Calculated properties

Within HSE06-D3//r2SCAN+rVV10, SiMe2(NMe2)2 adsorbed on amorphous Al2O3 with 7.2 OH per nm² (coverage 0.90 per nm², intact) (remark: not checked against measurements; one small patch, and a learned potential made the glass; the surface is metastable, as it has a lower form) is found to have an E_ads (negative for stable adsorption) of -1.40 eV.
Within RPA@PBEsol//r2SCAN+rVV10, Hf(NMe2)4 adsorbed on bare monoclinic HfO2(-111) (coverage 0.76 per nm², intact) (remark: not checked against measurements) is found to have an E_ads (negative for stable adsorption) of -3.56 eV.
tBuCOOH adsorbed on diamond(100)-(2×1), with one H on each dimer atom (coverage 0.99 per nm², intact) was studied in r2SCAN+rVV10 (remark: not checked against measurements), where its E_ads (negative for stable adsorption) equals -0.44 eV.
SF6 adsorbed on Mo(110), with half a layer of O in threefold hollows (2×1) (coverage 0.89 per nm², intact) was studied in r2SCAN+rVV10 (remark: not checked against measurements; at best metastable, as a reacted form is lower in r2SCAN+rVV10), where its E_ads (negative for stable adsorption) equals -0.33 eV.
SiH₄/Rh(111) with 1.9 acac nm⁻² preadsorbed (1.57 nm² cell, acac: acetylacetonate) was studied in rev-vdW-DF2 (remark: this method missed its lab check on clean surfaces; an adsorbed state may be short-lived; it may split as it lands), where its adsorption energy (negative values indicate binding) equals -0.40 eV.
adsorbed SiHBr₃ on Si-terminated TaSi₂(101̄2) was studied in optB88-vdW//rev-vdW-DF2 (remark: the same calculation in rev-vdW-DF2 missed its lab check), where its adsorption energy (negative values indicate binding) equals -0.62 eV and its formation energy (gas-phase references: HBr, SiH₄, H₂) equals -2.98 eV.
Within RPBE//rev-vdW-DF2, Si-terminated CoSi₂(111) slab with adsorbed cyclo[CH(SiCl₃)CHCHCHCH] (remark: the same calculation in rev-vdW-DF2 missed its lab check) is found to have an adsorption energy (negative values indicate binding) of 0.38 eV and a formation energy with HCl(g), SiH₄(g), CH₄(g) and H₂(g) as reference species of 4.89 eV.
SF₆ on (2×1) Si₀.₅Ge₀.₅(100) with the dimer dangling bonds saturated by chlorine, one Cl per dimer atom (coverage 0.82 per nm², intact) was studied in ωB97M-V//r2SCAN+rVV10 (remark: not checked against measurements; one random arrangement of the alloy), where its E_ads (negative for stable adsorption) equals -0.19 eV.
MoCl5 adsorbed on bare Co(0001) (coverage 1.19 per nm², intact) was studied in r2SCAN+rVV10 (remark: this method missed its lab check; at best metastable, as a reacted form is lower in r2SCAN+rVV10), where its E_ads (negative for stable adsorption) equals -4.73 eV.
HF on F-terminated Si(111), all top-layer Si dangling bonds capped by F (coverage 0.87 per nm², intact) was studied in rev-vdW-DF2//r2SCAN+rVV10 (remark: not checked against measurements; an idealized termination), where its E_ads (negative for stable adsorption) equals -0.08 eV.
NH₃ adsorbate on a hydroxylated In₂O₃(111) surface (bixbyite structure) with a bridging OH coverage of 3.4 per nm² (coverage 0.56 per nm², intact) was studied in HSE06-D3//r2SCAN+rVV10 (remark: not checked against measurements), where its E_ads (negative for stable adsorption) equals -1.10 eV.
adsorbed CO on Al-terminated Al₃Ta(110) was studied in r2SCAN+rVV10//rev-vdW-DF2 (remark: the same calculation in rev-vdW-DF2 missed its lab check), where its adsorption energy (negative values indicate binding) equals -0.94 eV and its formation energy (gas-phase references: CH₄, H₂O, H₂) equals 2.13 eV.